rubidium sodium tantalum sulfide (Rb2NaTa3S9) (P-3m1, no. 164) by PBEsol → calculated electronic band gap 0.00 eV
intermetallic LaAuAl (C2/m, no. 12) by HSEsol (remark: without LO-TO splitting) → maximum zone-center phonon frequency (no LO-TO splitting) 302 1/cm
niobium bismuth oxide (Nb2BiO6) (C2/m, no. 12) by PBEsol → elastic Debye temperature θD 340.5 K
intermetallic MgTaRuCu (F-43m, no. 216) by r2SCAN → cell volume per atom 15.0 Å3/atom
intermetallic Ni4PtAl3 (P4/mmm, no. 123) by BLYP → DOS within ~0.2 eV of EF 0.424 states/eV per atom
MgLi2SiTe4 (I-42m, no. 121) by PBEsol → elastic Debye temperature θD 168.1 K
Ru2Sn3Pb (Fmm2) by r2SCAN → elastic Debye temperature θD 294.7 K
manganese rhodium cobalt silicide (MnRhCoSi) (F-43m, no. 216) by r2SCAN → S-wave velocity of the polycrystalline material 3.391 km/s, elastic Debye temperature θD 490.9 K
Ta3RhFe2Al3 (P-62m) by HSE06 (remark: without LO-TO splitting) → maximum zone-center phonon frequency (no LO-TO splitting) 396 1/cm
NaAu3HfTe4 (P-43m) by PBEsol → electron effective mass m* 0.12 m0
intermetallic Pd2Pt2Ni7 (C2/m, no. 12) by PBEsol → net magnetic moment μ 0.55 μB per atom
HfMoSi2C4 (P3m1), on the lattice of TiMoSi2C4 by mBEEF → DOS within ~0.2 eV of EF 0.220 states/eV per atom
ordered VHfS2.5Se1.5 (Pm, no. 6) by LDA → net magnetic moment μ 0.17 μB per atom
intermetallic RhCu4Al5 (C2/m, no. 12) by r2SCAN → cell volume per atom 13.9 Å3/atom
Hf2N2Se (P63/mmc) by PBEsol → elastic stiffness constant C33 274.5 GPa, elastic stiffness constant C44 86.63 GPa, νH 0.302, polycrystalline P-wave velocity 5.134 km/s, S-wave velocity of the polycrystalline material 2.736 km/s, elastic Debye temperature θD 372.6 K
PdNi6Ag3Sn2 (P-3m1) by SevenNet-0 (machine-learned potential) → elastic stiffness constant C44 17.72 GPa, νH 0.441, polycrystalline P-wave velocity 4.015 km/s, S-wave velocity of the polycrystalline material 1.306 km/s, elastic Debye temperature θD 182.2 K
intermetallic BaAgNiAl5 (Imm2, no. 44) by PET-OMat-S (machine-learned potential) → compression modulus 65 GPa
TiRh4Zn2Ge (P4/mmm), +1% biaxial strain in the (001) plane by PBEsol → DOS within ~0.2 eV of EF 0.325 states/eV per atom, strain-induced change in total energy 2.024 meV/atom, average in-plane normal stress (+ tensile, − compressive) 2.052 GPa
γ-MgH2, +0.8% uniaxial strain along [010] by vdW-DF-cx → calculated minimum direct energy gap 4.019 eV
intermetallic TaW2Mo13 (P4/mmm, no. 123) by HSE06 → ΔEf -0.04 eV atom⁻¹
SnCd4S2Te3 (I4mm, no. 107) by r2SCAN → cell volume per atom 26.2 Å3/atom
Nb2Fe3Co (P63/mmc) by MACE-MPA-0 (machine-learned potential) → compression modulus 167 GPa
NdAs2O4Cl (P4/mmm, no. 123) by sX-LDA → highest spin moment of any atom 2.684 Bohr magnetons
In5Te6 (C2/m), -3% biaxial strain in the (010) plane by HSE06 → DOS within ~0.4 eV of EF 0.257 states/eV per atom, strain-induced change in total energy 11.74 meV/atom, average in-plane normal stress (+ tensile, − compressive) -2.078 GPa